| compound | case | theory | remark | result |
|---|---|---|---|---|
| aqueous [SbF₅(H₂O)] complex | singlet octahedral complex | ωB97M-V/SMD//B3LYP-D4 with no outer waters | - | HOMO energy -13.850 eV; LUMO energy (may be a diffuse state) -0.895 eV; continuum solvation energy -103.6 kJ/mol; dipole moment 9.45 D |
| *CoH(PF₃)₂ → *Co(PF₃)₂ + *H on the Co/Si-terminated CoSi(100) facet | - | optB88-vdW//rev-vdW-DF2 | the same calculation in rev-vdW-DF2 missed its lab check | activation barrier from the adsorbed reactant 0.43 eV |
| CH₃C(O)₂CHC(C)O* + O* → CH₃C(O)₂CC(C)O* + OH* step on the (110) surface of Mo | - | rev-vdW-DF2 | - | C-H distance in the transition state (breaking bond) 1.64 Å; H-O distance in the transition state (forming bond) 1.14 Å; magnitude of the transition state's imaginary frequency (rigid slab) 1020 cm-1; net Bader charge on the adsorbate in the transition state -3.77 e; zero-point correction to the forward barrier -0.16 eV |
| amorphous In-Ga-Zn oxide (In:Ga:Zn = 3:1:1) | O atom (bonded to 2 In and 1 Ga; 3.82 Å from the defect) at an O vacancy holding one H (charge -1; as H on metal; the missing O was bonded to 2 In and 1 Zn; nearest metals In at 1.6 Å, In at 2.1 Å, In at 2.2 Å, Zn at 2.6 Å and Zn at 3.1 Å) | HSE06 on r²SCAN geometries | such values missed their lab check; a learned potential made the glass; it may ionize in a larger cell; metals trap two of the electrons, and in HSE06 such forms are almost never as stable as charge +1 | quadrupole coupling C_Q of ¹⁷O 5.72 MHz |
| gas-phase dissociation GaMe3(NCMe)⁺ → GaMe3 + MeCN⁺ | NCMe: acetonitrile | ωB97M-V//ωB97X-D3(BJ) | not checked against measurements | dissociation energy at 0 K 4.74 eV |
| gas-phase dissociative ionization e⁻ + Ir(iPr-amd)(CO)2 → Ir(CO)2⁺ + iPr-amd + 2 e⁻ | iPr-amd: N,N'-diisopropylacetamidinato | r²SCAN-D4//ωB97X-D3(BJ) | not checked against measurements; a ground state's spin is unsure | thermochemical threshold energy at 0 K 13.03 eV |
| a-InGaZnO₄ at a low density of 4.75 g/cm³ | Zn atom (bonded to 4 O; 3.00 Å from the defect) at interstitial H (charge -1; as a hydroxyl; nearest metals Ga at 2.4 Å, Zn at 2.5 Å, In at 2.5 Å, Zn at 3.0 Å and In at 3.0 Å) | r2SCAN meta-GGA | such values missed their lab check; a learned potential made the glass; it may ionize in a larger cell; metals trap two of the electrons, and in HSE06 such forms are almost never as stable as charge +1 | quadrupole coupling C_Q of ⁶⁷Zn 23.5 MHz; field-gradient asymmetry η 0.57 |
| amorphous HfO2 with 6.7 OH per nm² | reaction MoCl5 → MoCl4* + Cl* at a full inhibitor layer of acetic acid (bound by AcOH + OH* → C2H3O2* + H2O; 6.7 per nm²), less one molecule per cell,, 1.19 nm² cell, gas at 10 Pa | transition-state theory on r²SCAN+rVV10 | not checked against measurements; a higher saddle may lie on the way; an unconfirmed saddle; one patch of a glass that a learned potential made; other bonds change too; the product can fall back, so it assumes a further step that takes 1 s; with estimated vibrations | log10 of the net rate per site in s⁻¹, ignoring competing reactions (250 °C) -23.6; log10 of the net rate per site in s⁻¹, ignoring competing reactions (400 °C) -18.8; log10 of the net rate per site in s⁻¹, ignoring competing reactions (550 °C) -16.9 |